{"compound": "diamond-cubic Ge", "space_group": "#227", "system": "Se_Ge defect, total magnetic moment 0 μB for q = +2 and 1 μB for q = +1", "method": "HISS", "remark": "this method missed its lab check", "transition level above valence band (+2/+1) [eV]": 0.51, "transition level below conduction band (+2/+1) [eV]": 0.55, "experiment": "Ge (Fd-3m): defect level above the valence band = 0.22 eV (single crystal, for Se, double donor, singly ionised Se+ level, Fermi level spectroscopy), defect level below the conduction band = 512 meV (for Se, substitutional double donor, singly ionised state D+ (+/++))"}
{"compound": "2H-WS₂", "system": "Nb_W defect", "method": "r2SCAN+rVV10 with HSE06 band edges + a hydrogenic model with r2SCAN's band mass", "remark": "less sure for a partly filled d or f shell; this method missed its lab check", "transition level above valence band (0/-1) [eV]": 0.09, "transition level below conduction band (0/-1) [eV]": 1.49}
{"compound": "interstitial O in amorphous InGaZnO4 (cooled at 3 K/ps)", "system": "at a site where it rests at charge 0 as a peroxide ion, with O bonded to Ga at 2.06 Å, In at 2.37 Å, In at 2.44 Å, and O bonded to Ga at 1.86 Å, In at 2.44 Å", "method": "HSE06 hybrid DFT", "remark": "a learned potential made the glass; not checked against measurements, and a related check on crystals missed; one site in one model; includes a lasting rearrangement of the glass", "transition level above valence band (0/-2) [eV]": 1.68}
{"compound": "orthorhombic ordered Hf₀.₅Zr₀.₅O₂", "space_group": "#65", "system": "Gd_Zr defect", "method": "DD-RSH-CAM", "remark": "a lower state may be missing; the carriers may be the host's own; a charge may not be stable; this method missed its lab check; 4f levels left out", "transition level above valence band (+1/0) [eV]": 0.84, "transition level below conduction band (+1/0) [eV]": 5.61}
{"compound": "A-type La₂O₃", "system": "W_La defect", "method": "DD-RSH-CAM", "remark": "spin-orbit coupling matters here, and is left out; less sure for a partly filled d or f shell; r2SCAN misplaces the host's 4f levels; a charge may not be stable; the host's gap may be too wide", "transition level above valence band (-1/-2) [eV]": 5.33, "transition level below conduction band (-1/-2) [eV]": 0.95, "transition level above valence band (-2/-3) [eV]": 5.48, "transition level below conduction band (-2/-3) [eV]": 0.80}
{"compound": "beta-Si₃N₄", "system": "Y_Si defect, global-minimum configuration found for each charge state", "method": "r2SCAN meta-GGA", "remark": "one charge would lose its carrier to a band; not checked against measurements", "transition level above valence band (+1/0) [eV]": -0.03, "pressure coefficient of the transition level's height above the valence band (+1/0) [meV/GPa]": 59, "pressure coefficient of the transition level's depth below the conduction band (+1/0) [meV/GPa]": -44}
{"compound": "α-quartz SiO₂", "system": "Nᵢ defect, total magnetic moment 0 μB for q = +1 and 1 μB for q = 0", "method": "HSE06 hybrid DFT", "transition level above valence band (+1/0) [eV]": 2.31, "transition level below conduction band (+1/0) [eV]": 5.51}
{"compound": "monoclinic HfO2", "space_group": "P21/c", "system": "Sn on Hf's site next to a vacancy of O, on the O site with 3 Hf neighbours at a mean 2.08 Å, net spin 1 μB at charge -1 and 0 μB at charge -2", "method": "HSE06 hybrid DFT", "transition level above valence band (-1/-2) [eV]": 5.09, "transition level below conduction band (-1/-2) [eV]": 0.63}